DFT results

Calculations on vanadium diselenide (R3m) (at 0.5 GPa) with DFT-r2SCAN yield a calculated band gap of 0.20 eV. With HSE06+D3(BJ), we obtain for AgSb2Br12 (P-1) a calculated band gap of 0.00 eV. Calculations on Ag₂CuAl₆ (Immm) with DFT-HSE06 yield a calculated band gap of 0.00 eV. Calculations on CsRb2CdF5 (Immm) (-2.25% biaxial strain in the (100) plane) with DFT-PBEsol yield a calculated band gap of 4.41 eV. Calculations on TlSb2Se (P-1) with HSE12s yield a calculated band gap of 0.00 eV. Calculations on TiVMo₂O₆ (R3) (ε_[0001] = +2%, uniaxial) with mBEEF yield a calculated band gap of 0.00 eV. Calculations on MgHg₅Te₆ (P3m1) (ε_[112̄0] = +1.5%, uniaxial) with LAK yield a calculated band gap of 0.00 eV. With DFT-HSE06, we obtain for ordered AlP₀.₅As₀.₅ (Pmn2₁) (ε_[010] = +1.2%, uniaxial) a calculated band gap of 2.24 eV. Calculations on Ti₄Pd₃Au (Pm) (at the lattice parameters of Zr₄Pd₃Au) with DFT-PBEsol yield a calculated band gap of 0.00 eV. With DFT-PBEsol, we obtain for VRu2MoN4 (P-3m1) a calculated band gap of 0.00 eV. In experiments on unstrained WO3 (phase not stated), the band gap is 2.8 eV (indirect, approximate). Calculations on tetragonal tungsten trioxide (P4/nmm) ([100], [001] shear strain component = +4.5%) with r²SCAN50 yield a calculated band gap of 4.72 eV. Calculations on SnCd₂S₂Se (I4mm) (under biaxial strain of +1.5% in the (110) plane) with revTPSS yield a calculated band gap of 0.00 eV. With TPSSh, we obtain for C₆H₁₂N₄O₈Ge (P1̄) a calculated band gap of 4.16 eV. With r²SCAN+D3(BJ), we obtain for TiMo₂S₂Se₄ (P3m1) (-3% [11̄00] uniaxial strain, lateral dimensions fixed) a calculated band gap of 0.00 eV. Calculations on Ca₂ScBiO₆ (Fm3̄m) with HSEsol yield a calculated band gap of 4.31 eV. With HSE12s, we obtain for Rh₇Ag (Fm3̄m) a calculated band gap of 0.00 eV. With DFT-HSE06, we obtain for Sn2SeSO10 (C2) (at 1.5 GPa) a calculated band gap of 4.39 eV. Calculations on C₆Al₂Cl₁₀N₂S₄ (P1̄) (ε_[001] = +1%, uniaxial) with DFT (LDA) yield a calculated band gap of 0.84 eV. Calculations on Sr₂Sn₂Bi (Cmmm) with DFT-HSE06 yield a calculated band gap of 0.00 eV. Calculations on ZrAs₂O₆F₂ (P3̄m1) (+2.4% [0001] uniaxial strain, lateral dimensions fixed) with evGW0@r²SCAN yield a calculated band gap of 7.35 eV. Calculations on TiCo₆Al₆ (Immm) with DFT-PBEsol yield a calculated band gap of 0.00 eV. With sX-LDA, we obtain for an ultrathin sheet of ordered GeSe₀.₅Te₀.₅ a calculated band gap of 0.82 eV. Calculations on Fe₃GaCd₂ (P4/mmm) (at the lattice parameters of Fe₃GaAl₂) with PBEsol+DMFT yield a calculated band gap of 0.00 eV. With TPSS, we obtain for BaCu₂O₂ (I4₁/amd) (under biaxial strain of +1% in the (001) plane) a calculated band gap of 1.30 eV.